Simulation summary

r2SCAN predicts that a neutral O interstitial defect (O_i) in AuGaTe2 (I-42d) (32-atom cell) has a greatest distance moved by any host atom of 0.619 Å.

r2SCAN predicts that a neutral Cu interstitial defect (Cu_i) in YGaAl6N8 (P-42m) (32-atom cell) has a greatest distance moved by any host atom of 0.236 Å.

HSE06 predicts that the neutral Mn vacancy (VMn) (site 1 of 3) in Mn3WO6 (R3) (40-atom cell) has a greatest distance moved by any host atom of 0.332 Å.

r2SCAN+D3(BJ) predicts that a neutral Cu interstitial defect (Cu_i) in Hf4TaSe10 (C2/m) (30-atom cell) has a greatest distance moved by any host atom of 0.332 Å.

r2SCAN gives a neutral Ge vacancy in Yb2SnGe2 (P4/mbm) (30-atom cell) a greatest distance moved by any host atom of 0.097 Å.

r2SCAN gives a neutral N interstitial (N_i) in In6Al2N5P3 (Cm) (32-atom cell) a greatest distance moved by any host atom of 0.494 Å.

r2SCAN predicts that a neutral H interstitial defect (H_i) in Nb3N2 (R-3c) (40-atom cell) has a greatest distance moved by any host atom of 0.032 Å.

r2SCAN gives a neutral Sn interstitial (Sn_i) in MgZr6Sn (P-6m2) (24-atom cell) a greatest distance moved by any host atom of 2.035 Å.

r2SCAN gives a neutral Au interstitial (Au_i) in CaAuAl (Pnma) (24-atom cell) a greatest distance moved by any host atom of 0.732 Å.

r2SCAN gives a neutral As vacancy (site 1 of 4) in Ga3BAs4 (P1) (32-atom cell) a greatest distance moved by any host atom of 0.756 Å.

r2SCAN gives a neutral O interstitial (O_i) in Na2ZnO2 (P21/c) (40-atom cell) a greatest distance moved by any host atom of 0.388 Å.

PBEsol gives neutral antisite Eu on the Mg sublattice (EuMg) in EuMg2H6 (P4/mmm) (36-atom cell) a greatest distance moved by any host atom of 0.982 Å.

PBEsol gives a neutral Y interstitial (Y_i) in Y6UO12 (R-3) (38-atom cell) a greatest distance moved by any host atom of 0.418 Å.

r2SCAN gives a neutral Al interstitial (Al_i) in Sc2CoAl8 (P4/mmm) (33-atom cell) a greatest distance moved by any host atom of 0.153 Å.

r2SCAN predicts that a neutral B interstitial defect (B_i) in ZrMnRh2 (P4/mmm) (32-atom cell) (remark: not the ground state) has a greatest distance moved by any host atom of 0.345 Å.

r2SCAN predicts that the neutral S vacancy (VS) in CuSn2SeS3 (R-3m) (28-atom cell) has a greatest distance moved by any host atom of 0.517 Å.